Cs$_2$RbKH$_4$ (space group #123)
functional: DFT (PBEsol)
hole mass (harmonic mean over directions): 0.627 m_e
shear modulus (Hill average): 8.25 GPa
Young's modulus (Hill average): 19.97 GPa
highest zone-centre vibration of the computed cell: 598.3 cm⁻¹
Poisson's ratio (Hill average): 0.210
longitudinal speed of sound in a polycrystal: 2.768 km/s

Zr$_4$AlC$_2$Sb (space group #187)
functional: DFT (PBEsol)
remark: without LO-TO splitting
highest zone-center phonon: 571 cm⁻¹

Al$_4$NP$_2$Sb (space group #115), -1.6% biaxial strain in the (110) plane
functional: MACE-MPA-0 (machine-learned potential)
volume: 19 Å³ per atom

TiSiO$_4$ (space group #82)
functional: r2SCAN meta-GGA
volume: 21 Å³ per atom